Simulation summary

## PdSe (palladium monoselenide) (space group #84), Hf_{Pd} (site 1 of 3), 1 in 16
GAM results
substitution energy: -1.51 eV

## Ba₂Zn₄In₃Sn (space group #115), Au_{Zn} (site 2 of 3), 1 in 16
HSE06 results
substitution energy: -0.51 eV

## Rh₆B₂Sn₃Bi₂ (space group #189), Pd_{Rh}, 1 in 12
r2SCAN results
substitution energy: 0.41 eV

## La₄As₂SbBi (space group #10), Sr_{La} (next to 3 As, 2 Bi and 1 Sb), 1 in 16
r2SCAN results
substitution energy: 1.14 eV

## Ga₂GeO₅ (space group #58), P_{O} (site 2 of 4), 1 in 20
r2SCAN results
substitution energy: 5.78 eV

## SrAl₄O₇ (strontium dialuminate) (space group #15), Ta_{Al} (site 2 of 2), 1 in 8
r2SCAN results
substitution energy: 4.30 eV

## LaYPd₅Ga₂ (space group #123), Si_{Ga}, 1 in 8
optB88-vdW results
remark: doubtful: it includes the strain energy of another functional's geometry
substitution energy: -0.28 eV

## Au₂SnBi (space group #187), Pb_{Bi}, 1 in 8
BEEF-vdW results
remark: doubtful: it includes the strain energy of another functional's geometry
substitution energy: -0.07 eV

## CdGaSbSe (space group #160), S_{Sb}, 1 in 13
SevenNet-l3i5 (machine-learned potential) results
substitution energy: -0.35 eV

## SrAg₂S₂ (space group #164), Na_{Sr}, 1 in 9
WC results
remark: doubtful: it includes the strain energy of another functional's geometry
substitution energy: 2.87 eV

## TiNi2Al (space group P63/mmc), Tl substituting for Al, 1 in 8
LDA results
remark: doubtful: it includes the strain energy of another functional's geometry
substitution energy: 2.15 eV

## Ta2PdS6 (space group C2/m), Si substituting for S (site 3 of 3), 1 in 18
r2SCAN+rVV10 results
remark: doubtful: it includes the strain energy of another functional's geometry
substitution energy: 2.78 eV